DFT results

* beta-Si3N4, Se at the N position, charge +2, spin 1/2, on the N site with 3 Si at a mean 1.73 Å, about C3h symmetry, nucleus: Si with 4 N at 1.72 to 1.74 Å, 4.4 Å from the atom with the most spin, mean of 6 alike: HSE06 (remark: the isotropic part lacks core polarization) smallest-magnitude principal value of the ²⁹Si hyperfine tensor 0.23 MHz, middle principal silicon-29 HFC value by magnitude 0.58 MHz, silicon-29 hyperfine interaction along the principal axis of strongest coupling 0.67 MHz
* 4H-SiC (P63mc), As on Si's site next to Cl on C's site, 4H polytype, charge +1, spin 1/2, on the hexagonal site of C and the hexagonal site of Si, about Cs symmetry, nucleus: Si with 4 C at 1.89 to 1.90 Å, 2.65 Å from the atom with the most spin: HSE06 (remark: the isotropic part lacks core polarization) smallest-magnitude principal value of the ²⁹Si hyperfine tensor 1.46 MHz, middle principal silicon-29 HFC value by magnitude 1.49 MHz, silicon-29 hyperfine interaction along the principal axis of strongest coupling -2.79 MHz